First-principles data

r2SCAN + T-matrix and Boltzmann transport gives a Hf_In center in rhombohedral ZnInGaO4 [R3m, #160] (ordered host, 1×10²⁰ defects per cm³ in charge state +1, excluding free-carrier scattering) (remark: this method missed its lab check on dopants that give free carriers; the defect's scattering is probably a little low; the real, disordered material conducts heat much less well) a mean defect scattering rate of 1.5 THz phonons of 10 ns⁻¹.

PBEsol (partly with r2SCAN force constants) + T-matrix and Boltzmann transport predicts that a Cl_C center in 3C-SiC (defect charge +2, spin moment 1 μ_B, 1×10²⁰ defects per cm³, phonon-electron scattering not included) (remark: the same calculation in r2SCAN missed its lab check on dopants that give free carriers; the defect's scattering is probably a little low; leaves out scattering by the defect's spin or reorientation; from a small supercell, whose images affect the defect strongly) has a mean defect scattering rate of 2 THz phonons of 0.22 ns⁻¹, a mean defect scattering rate of 3 THz phonons of 1.5 ns⁻¹, a mean defect scattering rate of 4 THz phonons of 8.7 ns⁻¹, a mean defect scattering rate of 6 THz phonons of 270 ns⁻¹, a mean defect scattering rate of 8 THz phonons of 140 ns⁻¹ and a mean defect scattering rate of 12 THz phonons of 96 ns⁻¹.